HSEsol run on CaCl2 [P42/mnm], (101) surface, 6.9 Å film finished: electron affinity = 2.01 eV